First-principles data

Task: estimate the PBEsol result for Sr-substituted polar orthorhombic Hf₀.₅Zr₀.₅O₂ with Sr on 3.12% of cation sites and 1.56% of the O sites vacant to compensate it ((001) film, -2% biaxial strain, Zr₁₆Hf₁₅SrO₆₃ SQS cell, homogeneous polarization switching with polar and spacer layers interchanged) (remark: the same calculation in r2SCAN+rVV10 missed its lab check; real films switch at far lower fields).
Answer: ideal coercive field from the steepest point of the switching energy profile, forward 11.1 MV/cm and E_c (intrinsic, max. path slope, backward) 9.9 MV/cm

Task: estimate the LDA result for HfO₂:(La,H) in the polar Pca2₁ phase, 3.12% cation-site La and 1.56% anion-site H (stress-free, single Hf₃₁LaO₆₃H special quasirandom structure, collective polarization reversal through the nonpolar tetragonal intermediate) (remark: the same calculation in r2SCAN+rVV10 missed its lab check; real films switch at far lower fields).
Answer: ideal coercive field from the steepest point of the switching energy profile, forward 17.9 MV/cm and E_c (intrinsic, max. path slope, backward) 16.3 MV/cm

Q: What does LDA give for Gd-substituted polar orthorhombic Hf₀.₇₅Zr₀.₂₅O₂ with Gd on 12.5% of cation sites and 3.12% of the O sites vacant to compensate it (no applied stress, Hf₂₁Zr₇Gd₄O₆₂ quasirandom supercell (one configuration), homogeneous reversal via polar-spacer layer interchange) (remark: the same calculation in r2SCAN+rVV10 missed its lab check; includes an atom's hop to another site; real films switch at far lower fields)?
A: The ideal coercive field from the steepest point of the switching energy profile, forward is 11.6 MV/cm and the E_c (intrinsic, max. path slope, backward) is 2.7 MV/cm.

Q: What does r2SCAN give for Sr-substituted polar orthorhombic HfO₂ with Sr on 6.25% of cation sites and 3.12% of the O sites vacant to compensate it (biaxially strained (0%) (001) film, single Hf₃₀Sr₂O₆₂ SQS, coherent polarization reversal, O-crossing path through Pbcm (cation planes traversed)) (remark: the same calculation in r2SCAN+rVV10 missed its lab check; real films switch at far lower fields)?
A: The ideal coercive field from the steepest point of the switching energy profile, forward is 19.1 MV/cm and the E_c (intrinsic, max. path slope, backward) is 19.1 MV/cm.

Task: estimate the LDA result for wurtzite Zn₀.₆₇Mg₀.₃₃O with 8.33% of the anions replaced by Se (zero pressure, single Zn₃₂Mg₁₆O₄₄Se₄ SQS realization, uniform (no nucleation or domain walls) switching through the layered hexagonal structure) (remark: the same calculation in r2SCAN+rVV10 missed its lab check; real films switch at far lower fields).
Answer: ideal coercive field from the steepest point of the switching energy profile, forward 21.6 MV/cm and E_c (intrinsic, max. path slope, backward) 19.2 MV/cm

Q: What does r²SCAN+rVV10 give for Pca2₁ ZrO₂ with Mg on 3.12% and Ta on 6.25% of the cation sites (fully relaxed, one Zr₂₉Ta₂MgO₆₄ SQS, uniform shift-across (SA) switching path through Pbcm, O passing through the cation planes) (remark: this method missed its lab check; real films switch at far lower fields)?
A: The ideal coercive field from the steepest point of the switching energy profile, forward is 13.5 MV/cm and the E_c (intrinsic, max. path slope, backward) is 13.6 MV/cm.

Task: estimate the PBEsol result for polar orthorhombic (Pca21) HfO2 with Gd on 6.25% of the cation sites and F on 3.12% of the anion sites (stress-free, one quasi-random Hf30Gd2O62F2 cell, uniform polarization reversal with the polar and spacer layers swapping roles) (remark: the same calculation in r2SCAN+rVV10 missed its lab check; another path to the same state is lower; real films switch at far lower fields).
Answer: ideal coercive field from the steepest point of the switching energy profile, forward 15.3 MV/cm and E_c (intrinsic, max. path slope, backward) 11.1 MV/cm

Q: What does r²SCAN+rVV10 give for polar orthorhombic (Pca21) ZrO2 with Zn on 6.25% of the cation sites and Mo on 6.25% of the cation sites (stress-free, one quasi-random Zr28Zn2Mo2O64 cell, uniform polarization reversal with oxygen crossing the cation planes, through Pbcm) (remark: this method missed its lab check; real films switch at far lower fields)?
A: The ideal coercive field from the steepest point of the switching energy profile, forward is 12.0 MV/cm and the E_c (intrinsic, max. path slope, backward) is 11.0 MV/cm.

Task: estimate the PBEsol result for wz-Zn₀.₆₇Mg₀.₃₃O with a cation-site Ca concentration of 8.33% (zero pressure, single Zn₂₈Mg₁₆Ca₄O₄₈ SQS realization, uniform (no nucleation or domain walls) switching through the layered hexagonal structure) (remark: the same calculation in r2SCAN+rVV10 missed its lab check; real films switch at far lower fields).
Answer: ideal coercive field from the steepest point of the switching energy profile, forward 10.1 MV/cm and E_c (intrinsic, max. path slope, backward) 10.6 MV/cm

Q: What does PBEsol give for wz-AlN:Mg,Ge with 8.33% Mg and 8.33% Ge as percentages of all cation sites (zero pressure, single Al₄₀Mg₄Ge₄N₄₈ SQS realization, uniform (no nucleation or domain walls) switching through the layered hexagonal structure) (remark: the same calculation in r2SCAN+rVV10 missed its lab check; real films switch at far lower fields)?
A: The ideal coercive field from the steepest point of the switching energy profile, forward is 27.2 MV/cm and the E_c (intrinsic, max. path slope, backward) is 27.2 MV/cm.

Q: What does PBEsol give for polar o-phase HfO₂ (Pca2_1) doped with Ca on 3.12% of cation sites, with 1.56% of the O sites vacant for charge compensation and a further 3.12% vacant uncompensated (no applied stress, Hf₃₁CaO₆₁ quasirandom supercell (one configuration), homogeneous reversal via polar-spacer layer interchange) (remark: the same calculation in r2SCAN+rVV10 missed its lab check; real films switch at far lower fields)?
A: The ideal coercive field from the steepest point of the switching energy profile, forward is 14.5 MV/cm and the E_c (intrinsic, max. path slope, backward) is 9.1 MV/cm.

Task: estimate the LDA result for Pca2₁ HfO₂ with La on 6.25% and Nb on 6.25% of the cation sites ((001) film, -2% biaxial strain, Hf₂₈La₂Nb₂O₆₄ SQS cell, homogeneous polarization switching with polar and spacer layers interchanged) (remark: the same calculation in r2SCAN+rVV10 missed its lab check; real films switch at far lower fields).
Answer: ideal coercive field from the steepest point of the switching energy profile, forward 13.2 MV/cm and E_c (intrinsic, max. path slope, backward) 14.4 MV/cm

Q: What does r2SCAN give for Zn₀.₆₇Mg₀.₃₃O (wurtzite), Sc content 4.17% of cation sites, compensating cation vacancies 2.08% of cation sites (zero pressure, single Zn₂₉Mg₁₆Sc₂O₄₈ SQS realization, uniform (no nucleation or domain walls) switching through the layered hexagonal structure) (remark: the same calculation in r2SCAN+rVV10 missed its lab check; real films switch at far lower fields)?
A: The ideal coercive field from the steepest point of the switching energy profile, forward is 8.4 MV/cm and the E_c (intrinsic, max. path slope, backward) is 7.0 MV/cm.

Task: estimate the r²SCAN+rVV10 result for wz-AlN:Li,Ti with 2.08% Li and 4.17% Ti as percentages of all cation sites (zero pressure, single Al₄₅Ti₂LiN₄₈ SQS realization, uniform (no nucleation or domain walls) switching through the layered hexagonal structure) (remark: this method missed its lab check; real films switch at far lower fields).
Answer: ideal coercive field from the steepest point of the switching energy profile, forward 25.6 MV/cm and E_c (intrinsic, max. path slope, backward) 25.6 MV/cm

Task: estimate the PBEsol result for ferroelectric orthorhombic (Pca2_1) Hf₀.₅Zr₀.₅O₂ with 1.56% uncompensated oxygen vacancies (per O site) ((111) film, +2% biaxial strain, Hf₁₆Zr₁₆O₆₃ SQS cell, homogeneous polarization switching with polar and spacer layers interchanged) (remark: the same calculation in r2SCAN+rVV10 missed its lab check; another path to the same state is lower; real films switch at far lower fields).
Answer: ideal coercive field from the steepest point of the switching energy profile, forward 14.3 MV/cm and E_c (intrinsic, max. path slope, backward) 15.9 MV/cm

Q: What does r2SCAN give for wz-Al₀.₇₅Sc₀.₂₅N:Mg,Si with 8.33% Mg and 8.33% Si as percentages of all cation sites (zero pressure, single Al₂₈Sc₁₂Si₄Mg₄N₄₈ SQS realization, uniform (no nucleation or domain walls) switching through the layered hexagonal structure) (remark: the same calculation in r2SCAN+rVV10 missed its lab check; real films switch at far lower fields)?
A: The ideal coercive field from the steepest point of the switching energy profile, forward is 18.1 MV/cm and the E_c (intrinsic, max. path slope, backward) is 18.0 MV/cm.

Q: What does PBEsol give for polar orthorhombic (Pca21) ZrO2 with La on 6.25% of the cation sites and Ta on 6.25% of the cation sites ((001) film at +2% biaxial strain, one quasi-random Zr28La2Ta2O64 cell, uniform polarization reversal with oxygen crossing the cation planes, through Pbcm) (remark: the same calculation in r2SCAN+rVV10 missed its lab check; real films switch at far lower fields)?
A: The ideal coercive field from the steepest point of the switching energy profile, forward is 14.0 MV/cm and the E_c (intrinsic, max. path slope, backward) is 14.2 MV/cm.

Q: What does LDA give for polar orthorhombic (Pca21) HfO2 with Sc on 6.25% of the cation sites and compensating vacancies on 1.56% of the O sites ((001) film at 0% biaxial strain, one quasi-random Hf30Sc2O63 cell, uniform polarization reversal with oxygen crossing the cation planes, through Pbcm) (remark: the same calculation in r2SCAN+rVV10 missed its lab check; real films switch at far lower fields)?
A: The ideal coercive field from the steepest point of the switching energy profile, forward is 19.8 MV/cm and the E_c (intrinsic, max. path slope, backward) is 19.8 MV/cm.

Q: What does LDA give for wurtzite AlN alloyed with Ca at 2.08% of the metal sites and O at 2.08% of the non-metal sites (zero pressure, single Al₄₇CaN₄₇O SQS realization, uniform (no nucleation or domain walls) switching through the layered hexagonal structure) (remark: the same calculation in r2SCAN+rVV10 missed its lab check; real films switch at far lower fields)?
A: The ideal coercive field from the steepest point of the switching energy profile, forward is 26.8 MV/cm and the E_c (intrinsic, max. path slope, backward) is 26.8 MV/cm.

Q: What does r²SCAN+rVV10 give for orthorhombic Pca2₁ Hf₀.₅Zr₀.₅O₂ ((011) thin film, in-plane biaxial strain +2%, one Hf₁₆Zr₁₆O₆₄ quasirandom supercell, homogeneous ferroelectric switching with the path passing through the tetragonal polymorph) (remark: this method missed its lab check; the tetragonal structure is distorted; real films switch at far lower fields)?
A: The ideal coercive field from the steepest point of the switching energy profile, forward is 13.3 MV/cm and the E_c (intrinsic, max. path slope, backward) is 12.7 MV/cm.

Task: estimate the LDA result for ZnO (wurtzite), Ga content 4.17% of cation sites, compensating cation vacancies 2.08% of cation sites (zero pressure, single Zn₄₅Ga₂O₄₈ SQS realization, uniform (no nucleation or domain walls) switching through the layered hexagonal structure) (remark: the same calculation in r2SCAN+rVV10 missed its lab check; real films switch at far lower fields).
Answer: ideal coercive field from the steepest point of the switching energy profile, forward 18.5 MV/cm and E_c (intrinsic, max. path slope, backward) 16.9 MV/cm

Q: What does LDA give for Na-substituted polar orthorhombic HfO₂ with Na on 6.25% of cation sites and 4.69% of the O sites vacant to compensate it (stress-free, single Hf₃₀Na₂O₆₁ special quasirandom structure, collective polarization reversal through the nonpolar tetragonal intermediate) (remark: the same calculation in r2SCAN+rVV10 missed its lab check; the tetragonal structure is distorted; real films switch at far lower fields)?
A: The ideal coercive field from the steepest point of the switching energy profile, forward is 8.7 MV/cm and the E_c (intrinsic, max. path slope, backward) is 13.9 MV/cm.

Task: estimate the LDA result for Si-alloyed polar Pca2₁ Hf₀.₂₅Zr₀.₇₅O₂ with Si on 6.25% of cation sites (stress-free, single Zr₂₃Hf₇Si₂O₆₄ special quasirandom structure, collective polarization reversal through the nonpolar tetragonal intermediate) (remark: the same calculation in r2SCAN+rVV10 missed its lab check; a more distorted form of the stress-free polar phase is lower; real films switch at far lower fields).
Answer: ideal coercive field from the steepest point of the switching energy profile, forward 13.2 MV/cm and E_c (intrinsic, max. path slope, backward) 11.1 MV/cm

Q: What does PBEsol give for La-substituted polar orthorhombic ZrO₂ with La on 6.25% of cation sites and 1.56% of the O sites vacant to compensate it ((111) thin film, in-plane biaxial strain -1%, one Zr₃₀La₂O₆₃ quasirandom supercell, homogeneous ferroelectric switching with the path passing through the tetragonal polymorph) (remark: the same calculation in r2SCAN+rVV10 missed its lab check; real films switch at far lower fields)?
A: The ideal coercive field from the steepest point of the switching energy profile, forward is 8.4 MV/cm and the E_c (intrinsic, max. path slope, backward) is 2.9 MV/cm.